Computed values

At the PET-OMATPES (a learned potential that was trained on r2SCAN), at its own relaxed structure and not DFT's level, rock-salt LiCl (Fm-3m) shows a formation energy of -2.08 eV per atom. As measured, it has a formation enthalpy of -93.8 kcal/mol (298 K).

At the LDA level, Ca3Ga3TaSi2O14 (CTGS) (No. 150) shows a formation energy of -2.99 eV per atom.

At the HSEsol level, 1T-zirconium disulfide (No. 164) shows a calculated least direct gap of 2.50 eV.

According to r2SCANh, tetradymite-type Sb2Te2Se (No. 166) has a formation energy of -0.18 eV per atom.

According to r2SCAN0, zinc-blende BeS (F-43m) (on the r2SCAN structure) has a calculated band gap of 5.06 eV. Measurements on it find a band gap of 5.5 eV.

According to HSE06, orthorhombic Ruddlesden–Popper La4310 (No. 64) has a calculated band gap of 0.00 eV.

At the HSEsol level, CsTbCdSe3 (No. 63) (remark: 4f levels left out) shows a calculated least direct gap of 3.02 eV. Measurements on it find a band gap of 2.6 eV (single crystal, (001) face).

At the HSE06+D3 level, Ca4PrO(BO3)3 (praseodymium calcium oxyborate) (No. 8) shows an electronic permittivity of 2.93.